Calculated properties

Within r2SCAN+rVV10, Ta (110)/TiSi2 (111) (C49 structure) (remark: this method failed its lab check) is found to have an interfacial cleavage energy of 4.10 J/m^2, a work of adhesion (capped at twice the metal surface energy) of 4.10 J/m^2 and a wetting angle θ of 64 °.
Cu3Au (111)/ZnO (10−10) (wurtzite type) was studied in r2SCAN+rVV10, where its interlayer distance at the interface equals 2.11 Å.
monolayer MoS2 supported on Ti (10-10) was studied in r2SCAN+rVV10 (remark: the sheet didn't stay whole), where its unrelaxed work of adhesion equals 5.335 J/m^2, its equilibrium interlayer distance d_eq equals 1.437 Å, its work function Φ of the contact equals 3.801 eV and its VL shift on addition of the two-dimensional layer equals 1.414 eV.
the ZnO (0001)/YGa6 interface was studied in r2SCAN with HSE06 band edges (remark: this method failed its lab check), where its φ_Bn equals -0.19 eV and its φ_Bp equals 2.69 eV.
the ZnO (10-10)/Nb interface was studied in DFT-r2SCAN, where its interfacial energy equals -0.74 J/m^2.
Within r2SCAN+rVV10 with HSE06 band edges, the orthorhombic Rb2PtS2 (011)/triclinic Nb2Se9 (010) interface is found to have a valence band offset ΔE_v (positive if lower in the substrate) of -0.07 eV and a conduction band offset ΔE_c (positive if lower in the substrate) of 0.86 eV.
RuAl(110) on LaPO4(001) (monazite structure) was studied in r2SCAN+rVV10 (remark: this method failed its lab check), where its interfacial cleavage energy equals 0.81 J/m^2, its work of adhesion (capped at twice the metal surface energy) equals 0.81 J/m^2 and its wetting angle θ equals 134 °.
Within r2SCAN with HSE06 band edges, ScAs on F-terminated diamond(111) (remark: this method failed its lab check) is found to have a φ_Bn of 0.61 eV and a φ_Bp of 4.68 eV.